First-principles data

magnesium titanate in P4mm, tetragonal, pressurized to 10 GPa by GW (G₀W₀@PBE) -> calculated E_g^dir 4.882 eV [experiment: MgTiO3 (R-3) at ambient pressure: band gap = 3.7 eV (298 K)]
SnSiO4 in Cmmm, orthorhombic, -4.5% (100) biaxial strain, out-of-plane dimension fixed by PBE -> strain-induced change in total energy 77.37 meV atom⁻¹, avg. in-plane stress (+ = tension) -29.94 GPa
Ta2NbCN2 in Amm2, orthorhombic by r2SCAN+rVV10 (remark: doubtful: it includes the strain energy of another functional's geometry) -> formation energy -1.1 eV per atom
FeNiB2 in Amm2, +1.2% uniaxial strain along [010] by LDA -> longest B bond length in the first coordination shell 2.115 Å, average Poisson strain -0.400 %